Calculated properties

zinc-blende SiGe (110) surface, 7.8-Å-thick slab passivated with hydrogen | DFT-PBEsol | EA: 3.40 eV